| Formula | Space group | Case | Functional | Remark | Griffith work of fracture after relaxation (both fracture surfaces together) [J/m^2] |
|---|---|---|---|---|---|
| hexagonal Ru | P63/mmc | brittle cleavage along a (0001) sheet of Ni solutes occupying Ru lattice sites, Ni areal density 3.95 nm⁻², i.e. 1 per 4 in-plane primitive cells, uncharged cell, interlayer spacing 2.13 Å at the cut | r2SCAN | not checked against measurements | 5.40 |